With rev-vdW-DF2//r2SCAN+rVV10, we obtain for the etch step (*O)SiF3 + H2O(g) → *OH + SiF3(OH)(g) (H2O breaking the last Si-O back bond; once the site has reacted with 2 HF) on amorphous SiO2 surface with 1.4 free OH/nm² (at the Si atom initially coordinated to three F at 1.56, 1.57 and 1.58 Å and one O at 1.59 Å, breaking the 1.59 Å bond, 1.45 nm² supercell) (remark: not checked against measurements; one patch of a glass that a learned potential made; one site of one small amorphous model; the surface is metastable, as it has a lower form) an adsorption energy before reaction (negative if bound) of -0.55 eV, a reaction energy (from the separated reactants to the separated products) of 0.39 eV, a reaction energy (from the separated reactants to the adsorbed products, before desorption) of -0.36 eV and a desorption energy of the gaseous product of 0.74 eV.